Computed values

diffusion of the B interstitial or interstitialcy along the Σ3 (112)[1-10] symmetric tilt grain boundary in diamond-cubic Si, in the 0 charge state / DD-PBE0 (remark: not checked against measurements; a filled level lies in the conduction band, so the defect's own charge may not be the cell's; its electronic state is unsure) / lowest activation energy for migration along the boundary minus that in the bulk 0.73 eV / migration barrier in the easiest direction minus the bulk's, plus the segregation energy -0.43 eV
diffusion of the interstitial C along the Σ11 (113)[1-10] symmetric tilt grain boundary in fluorite CoSi2 / r2SCAN (remark: not checked against measurements; the defect's lowest form includes an antisite, and might come apart; some host atoms leave their sites in the lowest form) / lowest activation energy for migration along the boundary minus that in the bulk -0.29 eV / migration barrier in the easiest direction minus the bulk's, plus the segregation energy -1.12 eV